DFT results

[SCAN] Ti3TaCd2C2 [P3m1]: density of states within about 0.2 eV of the Fermi level = 0.576 states/eV per atom
[r2SCAN+D3(BJ)] ReF6 [R-3], pressurized to 4 GPa (remark: doubtful: the run may have ended in a false, metastable or unconverged electronic or spin state): density of states within about 0.2 eV of the Fermi level = 0.718 states/eV per atom, spin polarisation near the Fermi level = 100 %, largest spin moment on one atom = 0.554 μB
[PBEsol+SOC] Ag6Pd [R-3]: density of states within about 0.2 eV of the Fermi level = 0.296 states/eV per atom
[optPBE-vdW] W2Ru3Ni [Cm], -1.2% biaxial strain in the (100) plane: density of states within about 0.2 eV of the Fermi level = 1.087 states/eV per atom, energy relative to the unstrained cell = 4.702 meV/atom, mean in-plane stress, positive in tension = -4.280 GPa
[rMS-RPBEl] Mn2Co3Sn [P-3m1], lattice parameters set to Mn2Co3Ge values: density of states within about 0.2 eV of the Fermi level = 0.311 states/eV per atom, spin polarisation near the Fermi level = 96.12 %, largest spin moment on one atom = 3.031 μB
[WC] FeAuSb4 [P2/m], +3% biaxial strain in the (001) plane, other dimensions held: density of states within about 0.2 eV of the Fermi level = 0.691 states/eV per atom, energy relative to the unstrained cell = 26.05 meV/atom, mean in-plane stress, positive in tension = 5.555 GPa
[DFT-r2SCAN] BaLaPt [P4/nmm], lattice parameters set to BaCaPt values (remark: doubtful): density of states within about 0.2 eV of the Fermi level = 1.016 states/eV per atom
[LDA (VWN)] TaRu2Al5 [I4/mmm]: density of states within about 0.2 eV of the Fermi level = 0.621 states/eV per atom
[DFT-r2SCAN] ordered EuMg0.5Zn0.5Al3 [C222], -1.5% equibiaxial strain in (100): density of states within about 0.2 eV of the Fermi level = 0.600 states/eV per atom, spin polarisation near the Fermi level = 55.17 %, largest spin moment on one atom = 6.880 μB, energy relative to the unstrained cell = 4.291 meV/atom, mean in-plane stress, positive in tension = -2.123 GPa
[AM05] ordered InTe0.5S0.5 [P4/mmm]: density of states within about 0.2 eV of the Fermi level = 0.377 states/eV per atom, mean Fermi velocity = 8.861 10⁵ m/s
[DFT-PBEsol] Zr2Co2Sn [P4/mbm], +3% axial strain in the [001] direction: density of states within about 0.2 eV of the Fermi level = 0.926 states/eV per atom, energy relative to the unstrained cell = 5.194 meV/atom, uniaxial stress, positive in tension = 3.165 GPa
[rev-vdW-DF2] Pt3TeS3Se2 [P3m1], -3% equibiaxial strain in (0001): density of states within about 0.2 eV of the Fermi level = 0.195 states/eV per atom, energy relative to the unstrained cell = 18.51 meV/atom, mean in-plane stress, positive in tension = -4.838 GPa
[WC] Cd3SnS3Te [Amm2]: density of states within about 0.2 eV of the Fermi level = 0.142 states/eV per atom
[DFT-r2SCAN] ordered IrIn0.2Al0.8 [P4/mmm]: density of states within about 0.2 eV of the Fermi level = 0.227 states/eV per atom, shear modulus (Hill average) = 114.5 GPa, Young's modulus (Hill average) = 295.2 GPa, elastic constant C11 = 413.6 GPa, elastic constant C12 = 131.4 GPa, elastic constant C13 = 164.7 GPa
[SCAN+rVV10] Pd5Cu [Cmmm], +1.5% equibiaxial strain in (001): density of states within about 0.2 eV of the Fermi level = 1.240 states/eV per atom
[DFT-PBEsol] FePt5 [C2/m]: density of states within about 0.2 eV of the Fermi level = 1.050 states/eV per atom, spin polarisation near the Fermi level = -8.40 %, largest spin moment on one atom = 3.130 μB
[DFT-PBEsol] CsCl-type PbTe, pressurized to 3 GPa: density of states within about 0.2 eV of the Fermi level = 0.633 states/eV per atom, mean Fermi velocity = 7.312 10⁵ m/s
[DFT-r2SCAN] In2PSb [P-4m2], at 3 GPa: density of states within about 0.2 eV of the Fermi level = 0.359 states/eV per atom, mean Fermi velocity = 10.52 10⁵ m/s
[DFT-HSE06] MgCoPb [P4/nmm]: density of states within about 0.2 eV of the Fermi level = 0.342 states/eV per atom, shear modulus (Hill average) = 26.67 GPa, Young's modulus (Hill average) = 70.91 GPa, elastic constant C11 = 149.6 GPa, elastic constant C12 = 32.17 GPa, elastic constant C13 = 32.06 GPa
[r2SCAN+rVV10] Ti2CrPt [Ama2] (remark: not the ground state; doubtful): density of states within about 0.2 eV of the Fermi level = 0.674 states/eV per atom, spin polarisation near the Fermi level = -26.87 %, largest spin moment on one atom = 2.437 μB
[DFT (LDA)] W2FeB2 [P4/mbm]: density of states within about 0.2 eV of the Fermi level = 0.558 states/eV per atom, spin polarisation near the Fermi level = -47.37 %, largest spin moment on one atom = 1.384 μB, orbital moment of the most magnetic element = 0.119 μB
[MS1] BaCuZn2 [R3m]: density of states within about 0.2 eV of the Fermi level = 0.545 states/eV per atom, mean Fermi velocity = 5.668 10⁵ m/s, energy relative to the Cmcm structure = 4.75 meV/atom
[AM05] Pt2Si3 [P63/mmc]: density of states within about 0.2 eV of the Fermi level = 0.294 states/eV per atom
[TM] Nb6V [R-3]: density of states within about 0.2 eV of the Fermi level = 1.510 states/eV per atom